DFT results

KIrP (space group No. 129) by r2SCAN+rVV10 => formation energy -0.60 eV/atom
(111) facet of Cu (400 °C, 10000 Pa) by RPBE (remark: counted from water less hydrogen) => energy of adsorbed O 1.04 eV
Tb3NS3 (space group No. 62) by DFT-r2SCAN => formation energy -2.30 eV/atom
half-Heusler ZrPdPb by r2SCAN+rVV10 => density 10.19 g/cm³, energy above competing phases -89 meV/atom, cohesive energy 5.14 eV/atom
Cs2NaBiBr6 (space group No. 225) by DFT-HSE06 => calculated least direct gap 4.08 eV
AcRuGa2 (space group Cmcm) by DFT-r2SCAN => volume 21.4 Å³/atom
Hf3PbB (space group No. 221) by r2SCAN+rVV10 => density 12.99 g/cm³, energy above competing phases 131 meV/atom, cohesive energy 6.22 eV/atom, states at Fermi level 0.51 per eV per atom
enargite-type Cu3PS4, H_i by the study of a defect (r2SCAN, against HSE06's band edges) => defect's formation energy in mid-gap, under the growth that favours it 1.88 eV